First-principles data

formula  system  theory  remark  log10 of the number of reactions per bond per second at 400 °C when equilibrated with the gas at 1 bar  log10 of the number of reactions per bond per second at 900 °C when equilibrated with the gas at 1 bar
Zn<sub>2</sub>SiO<sub>4</sub> glass  reaction Zn-O + H2O → Zn-OH + H-O of one molecule with one Zn-O bond, for one 1.9 Å Zn–O linkage taken as typical, its attacked Zn having 4 bonds to O and its outgoing O having 1 to Si and 2 to Zn, at 113° and 119° to the linkage  transition-state theory on r2SCAN+rVV10  not checked against measurements; a learned potential made the glass; other bonds change too; the search is unsure in glasses with a metal; rough, as the saddle's unstable mode wasn't resolved; the attacked bond doesn't fully break; includes a lasting rearrangement of the glass; a higher saddle may lie on the way; no tunnelling or back reaction  -4.3  -0.3